Calculated properties

Sr3Be2ZnSi3 (space group Cmcm), (112) surface / DFT-r2SCAN / surface energy σ 1.1 J/m2
YAg8Al4 (space group I4/mmm), (001) surface / DFT-r2SCAN / surface energy σ 1.2 J/m2
AcWN$_{3}$(11-20) (space group R3m) / DFT-r2SCAN / surface energy σ 1.4 J/m2
Ba2AlTaO6 (space group Fm-3m), (210) surface / DFT-r2SCAN / surface energy σ 1.3 J/m2
Cr$_{2}$Al$_{3}$SiC(311) (space group Fd-3m) / DFT-PBEsol (remark: perhaps lowered by a distortion) / surface energy σ 0.8 J/m2
BiSeS(001) (space group Cmc2$_{1}$) / r²SCAN+rVV10 / surface energy σ 0.3 J/m2
(C16H17ONSe)(C16H17O2N) (space group P1), (010) surface / r²SCAN+D4 / surface energy σ 0.1 J/m2
Ac$_{2}$NTe(102) (space group P4/nmm) / DFT-r2SCAN / surface energy σ 0.5 J/m2
Zr$_{3}$O$_{3}$N$_{2}$(100) (space group C2/c) / DFT-r2SCAN / surface energy σ 1.1 J/m2
CaPb$_{2}$S$_{3}$(150) (space group Immm) / r²SCAN+rVV10 / surface energy σ 0.5 J/m2
Nb$_{6}$CoGa$_{3}$(021) (space group Amm2) / DFT-r2SCAN / surface energy σ 2.3 J/m2
SrCaAlTaO$_{6}$(11-20) (space group R3) / DFT-r2SCAN / surface energy σ 1.6 J/m2
CuHgZnAlTe$_{4}$(110) (space group Pc) / r²SCAN+rVV10 / surface energy σ 0.3 J/m2
ScHf$_{7}$Au$_{8}$In$_{8}$(100) (space group F-43m) / DFT-r2SCAN / surface energy σ 1.7 J/m2
Mg$_{11}$BeSnSi$_{11}$As$_{24}$(010) (space group P1) / DFT-r2SCAN / surface energy σ 0.8 J/m2
AlSF(100) (space group P4$_{2}$/mmc) / DFT-PBEsol / surface energy σ 0.8 J/m2
IrOs$_{2}$O$_{6}$(001) (space group Pbcn) / DFT-r2SCAN / surface energy σ 1.4 J/m2
Tl$_{2}$Sc$_{6}$Sb$_{3}$Te$_{6}$(0001) (space group P-31m) / DFT-PBEsol / surface energy σ 0.2 J/m2
BeAl$_{2}$C$_{2}$(11-20) (space group P-3m1) / DFT-r2SCAN / surface energy σ 2.0 J/m2
Sc$_{2}$Fe$_{2}$RuAl(001) (space group Cmcm) / DFT-r2SCAN / surface energy σ 2.0 J/m2
BaPt4Cu (space group P-6m2), (10-11) surface / DFT-r2SCAN / surface energy σ 1.5 J/m2
PtZn$_{3}$(010) (space group Pmmn) / DFT-r2SCAN / surface energy σ 1.1 J/m2
Nd$_{2}$Ni$_{2}$In(061) (space group Cmmm), spin polarisation off / DFT-r2SCAN / surface energy σ 1.1 J/m2
IrPd$_{6}$Au$_{2}$Zn$_{9}$(331) (space group Cmmm) / DFT-r2SCAN / surface energy σ 1.2 J/m2
Ni$_{3}$PtN(111) (space group Pm-3m), spin polarisation off / DFT-PBEsol / surface energy σ 2.0 J/m2
ThAl$_{2}$(105) (space group I4$_{1}$/amd) / DFT-r2SCAN / surface energy σ 1.5 J/m2
Ti$_{3}$IrO(150) (space group Cmcm) / DFT-r2SCAN / surface energy σ 2.1 J/m2
Y3Ni2RhSb3 (space group P3m1), (0001) surface, no spin / DFT-r2SCAN / surface energy σ 1.4 J/m2
WNi$_{9}$Zn$_{2}$(100) (space group I4/mmm) / DFT-r2SCAN / surface energy σ 2.4 J/m2
MgFe2Ir4Al (space group P4/mmm), (001) surface / DFT-r2SCAN / surface energy σ 2.6 J/m2
Ba5Bi2O2 (space group P4/mmm), (112) surface / r²SCAN+rVV10 / surface energy σ 0.6 J/m2
CaAs$_{2}$O$_{6}$(110) (space group C2/c) / DFT-r2SCAN / surface energy σ 0.5 J/m2